Q: What does HSE06+SOC give for hole transport in ecandrewsite (ZnTiO3)?
A: The Seebeck coefficient at 300 K and a carrier concentration of 1e+18 cm⁻³ is 734 μV K⁻¹, the Seebeck coefficient at 300 K and a carrier concentration of 1e+19 cm⁻³ is 536 μV K⁻¹, the Seebeck coefficient at 300 K and a carrier concentration of 1e+20 cm⁻³ is 341 μV K⁻¹ and the Seebeck coefficient at 300 K and a carrier concentration of 1e+21 cm⁻³ is 166 μV K⁻¹.